With HSE06, we obtain for a Rh dopant on a Si site (6-fold site) in Pt2Si3 (space group P63/mmc) (substitution level 1/18) an electronic DOS in a window of about ±0.4 eV centered on the Fermi energy of 0.254 states/eV per atom.

With r2SCAN, we obtain for neutral interstitial Y in Y2Pd4ZnSi3 (space group P-4m2) (30-atom host supercell) an electronic DOS in a window of about ±0.4 eV centered on the Fermi energy of 0.415 states/eV per atom.

Calculations on a neutral Au vacancy (7-fold site) in SrAu3Sn3 (space group Pmmn) (28-atom host supercell) with PBEsol yield an electronic DOS in a window of about ±0.4 eV centered on the Fermi energy of 0.352 states/eV per atom.

Calculations on a neutral Zr vacancy (site 1 of 3) in Zr2S3 (space group R-3) (40-atom host supercell) with vdW-DF3-opt1 yield an electronic DOS in a window of about ±0.4 eV centered on the Fermi energy of 0.443 states/eV per atom.

Calculations on the neutral B interstitial in Ta5Nb2MoC8 (space group C2/m) (32-atom host supercell) with mBEEF yield an electronic DOS in a window of about ±0.4 eV centered on the Fermi energy of 0.288 states/eV per atom.

Calculations on a neutral Ni vacancy (site 1 of 2) in MnNi6Zn (space group P-6m2) (24-atom cell) with HSE06 yield an electronic DOS in a window of about ±0.4 eV centered on the Fermi energy of 0.267 states/eV per atom, an electron spin polarization in an energy window around E_F of -18.79 %, a net spin magnetic moment per cell of 24.14 Bohr magnetons and a largest single-site spin moment (m_max) of 4.013 Bohr magnetons.

Calculations on a Zn dopant on a Ga site in L21 CrCo2Ga (substitution level 1/8) with r2SCAN (remark: doubtful: the average over energy may be far from the value at the Fermi level itself, and can even change the other way) yield an electronic DOS in a window of about ±0.4 eV centered on the Fermi energy of 0.893 states/eV per atom.

With r2SCAN+rVV10, we obtain for a Ti dopant on a Zr site in ZrCoSi (space group Pnma) (substitution level 1/8) an electronic DOS in a window of about ±0.4 eV centered on the Fermi energy of 0.657 states/eV per atom.

With WC, we obtain for Ti2TaCu6 (space group P6/mmm) an electronic DOS in a window of about ±0.4 eV centered on the Fermi energy of 0.557 states/eV per atom.

With r2SCAN+rVV10, we obtain for Al substituting for Sc (site 1 of 2) in Sc6SnSe5 (space group C2/m) (1 in 24) an electronic DOS in a window of about ±0.4 eV centered on the Fermi energy of 0.499 states/eV per atom.

With HSEsol, we obtain for Al substituting for Sn in Ti5Sn3 (space group P63/mcm) (1 in 12) an electronic DOS in a window of about ±0.4 eV centered on the Fermi energy of 0.489 states/eV per atom.

With PBEsol, we obtain for a Na dopant on a Mo site in TaMoN (space group P4/nmm) (substitution level 1/8) an electronic DOS in a window of about ±0.4 eV centered on the Fermi energy of 0.364 states/eV per atom.

Calculations on Te substituting for S in Y5Se5S2 (space group C2/m) (1 in 6) with LDA yield an electronic DOS in a window of about ±0.4 eV centered on the Fermi energy of 0.214 states/eV per atom.

With r2SCAN, we obtain for the neutral C interstitial in Am (space group I4/mmm) (32-atom host supercell) an electronic DOS in a window of about ±0.4 eV centered on the Fermi energy of 1.739 states/eV per atom, an electron spin polarization in an energy window around E_F of 0.60 %, a net spin magnetic moment per cell of 0.284 Bohr magnetons and a largest single-site spin moment (m_max) of 6.516 Bohr magnetons.

Calculations on a neutral Cu vacancy in VCuGa2 (space group P4/mmm) (32-atom host supercell) with HSE06 yield an electronic DOS in a window of about ±0.4 eV centered on the Fermi energy of 0.257 states/eV per atom.

Calculations on ScMnRuSi2 (space group I-4m2) with r2SCAN yield an electronic DOS in a window of about ±0.4 eV centered on the Fermi energy of 0.363 states/eV per atom, an electron spin polarization in an energy window around E_F of 14.94 % and a largest single-site spin moment (m_max) of 3.046 Bohr magnetons.

Calculations on an As dopant on a Bi site in YbAgBi (space group P63mc) (substitution level 1/12) with r2SCAN (remark: doubtful: the average over energy may be far from the value at the Fermi level itself, and can even change the other way) yield an electronic DOS in a window of about ±0.4 eV centered on the Fermi energy of 2.784 states/eV per atom.

Calculations on a neutral Co vacancy (site 1 of 2) in MgCo2BiO6 (space group R3) (40-atom host supercell) with PBEsol+U yield an electronic DOS in a window of about ±0.4 eV centered on the Fermi energy of 0.165 states/eV per atom.

Calculations on Hf2TaMoSi2 (space group Pmc21) with MS-B86bl yield an electronic DOS in a window of about ±0.4 eV centered on the Fermi energy of 0.296 states/eV per atom.

Calculations on a neutral Sr vacancy in Sr6Mg2N (space group Fm-3m) (36-atom cell) with HSE06 yield an electronic DOS in a window of about ±0.4 eV centered on the Fermi energy of 0.773 states/eV per atom.

Calculations on a Sn dopant on a Nb site in A15 Nb3Ge (substitution level 1/24) with SCAN+rVV10 yield an electronic DOS in a window of about ±0.4 eV centered on the Fermi energy of 0.796 states/eV per atom.

With PBEsol, we obtain for neutral interstitial In in Y3AgIn5 (space group P31m) (27-atom host supercell) an electronic DOS in a window of about ±0.4 eV centered on the Fermi energy of 0.494 states/eV per atom.

Calculations on As substituting for P in HfFeP (space group Pnma) (1 in 8) with r2SCAN+SOC yield an electronic DOS in a window of about ±0.4 eV centered on the Fermi energy of 0.624 states/eV per atom.

With HSEsol, we obtain for a Nb dopant on an Al site in A15 Mo3Al (substitution level 1/8) an electronic DOS in a window of about ±0.4 eV centered on the Fermi energy of 0.376 states/eV per atom.

Calculations on a neutral Ag-on-Pd antisite in SrPdAg4 (space group F-43m) (24-atom host supercell) with PBEsol yield an electronic DOS in a window of about ±0.4 eV centered on the Fermi energy of 0.298 states/eV per atom.

With PBEsol, we obtain for a Li dopant on an Ag site in Nb6PtAg (space group Pm-3) (substitution level 1/4) an electronic DOS in a window of about ±0.4 eV centered on the Fermi energy of 1.020 states/eV per atom.

With HSE06, we obtain for La2Ni4SbAs3 (space group P-4m2) an electronic DOS in a window of about ±0.4 eV centered on the Fermi energy of 0.383 states/eV per atom.

Calculations on Au substituting for Pt (site 2 of 3) in TaRh6Pt5 (space group Cmmm) (1 in 15) with HSE06 yield an electronic DOS in a window of about ±0.4 eV centered on the Fermi energy of 0.743 states/eV per atom.

With optB88-vdW, we obtain for a Hf dopant on a Zr site in Zr2MoB6 (space group P6/mmm) (substitution level 1/12) an electronic DOS in a window of about ±0.4 eV centered on the Fermi energy of 0.372 states/eV per atom.

With AM05, we obtain for a neutral In vacancy in Ni4AuIn (space group F-43m) (24-atom host supercell) (remark: not the ground state; doubtful) an electronic DOS in a window of about ±0.4 eV centered on the Fermi energy of 1.239 states/eV per atom.

With PBEsol, we obtain for a neutral Hf vacancy in HfRhNi2 (space group P4/mmm) (32-atom host supercell) an electronic DOS in a window of about ±0.4 eV centered on the Fermi energy of 1.074 states/eV per atom, an electron spin polarization in an energy window around E_F of -14.20 %, a net spin magnetic moment per cell of 3.914 Bohr magnetons and a largest single-site spin moment (m_max) of 0.284 Bohr magnetons.

With vdW-DF3-opt1, we obtain for a neutral Sc vacancy (site 3 of 3) in Sc5NO5 (space group C2/m) (33-atom host supercell) an electronic DOS in a window of about ±0.4 eV centered on the Fermi energy of 0.199 states/eV per atom.